First-principles data

fluorite calcium difluoride, V_{Ca}–F_{i} complex, charge -1 by r²SCAN (remark: such values missed their lab check, which had only other elements) => F 1s E_B(defective) − E_B(pristine) in the initial-state picture for an atom 0.0 Å from the defect centre 4.09 eV, F 1s E_B(defective) − E_B(pristine) in the initial-state picture for an atom 1.4 Å from the defect centre 4.66 eV, initial-state E_B(defective) − E_B(pristine) for F 1s, averaged over 3 atoms 2.6 Å from the defect center -1.02 eV, initial-state E_B(defective) − E_B(pristine) for F 1s, averaged over 3 atoms 2.7 Å from the defect center -1.20 eV, F 1s E_B(defective) − E_B(pristine) in the initial-state picture for an atom 2.9 Å from the defect centre -1.16 eV, Ca 2p E_B(defective) − E_B(pristine) in the initial-state picture for an atom 3.6 Å from the defect centre -0.38 eV